DFT (PBEsol) gives cubic CGeY3 (Pm-3m) a V/N of 21.6 Å^3/atom.

PET-MAD-S 1.6 (machine-learned potential) predicts that cubic SrCaCu2 intermetallic (Fm-3m) has a polycrystalline longitudinal elastic wave velocity vl of 3.713 km/s, a shear sound speed (polycrystalline) of 2.025 km/s and a ΘD (elastic) of 232.4 K.